Simulation summary

According to PBEsol, orthorhombic Al3As2Sb (space group Cmc21, orthorhombic) has an average volume per atom of 25 Å3/atom.

According to HSE06, monoclinic Li5CuO4 (space group C2/m, monoclinic) (-1.5% biaxial strain in the (100) plane, other dimensions held) (remark: without LO-TO splitting) has an ω_max(Γ) of 671 1/cm.

According to TPSS, Sc4HfZrN4 (space group C2/m) has a mean density of states in a window of roughly ±0.4 eV centred on EF of 0.471 states/eV per atom.

At the PET-OMat-S (machine-learned potential) level, tetragonal BeCu2GeTe4 (space group I-4, tetragonal) shows a bulk modulus of 51 GPa.

At the r2SCAN level, tetragonal Ag2ScGaSe4 (space group I-4, tetragonal) shows a hole eff. mass (directional harmonic avg.) of 2.148 m₀.

According to MACE-MPA-0 (machine-learned potential), RuRh5 (space group Cmmm) has a lowest optical-branch frequency at the BZ center (negative for an imaginary mode) of 143.2 1/cm.

According to PBEsol, monoclinic K2CdSnS3Se (space group Cm, monoclinic) (remark: without LO-TO splitting) has an ω_max(Γ) of 338 1/cm.

According to HSE06, hexagonal LaPdTe (space group P-6m2, hexagonal) has an elastic Debye temperature θD of 252.1 K.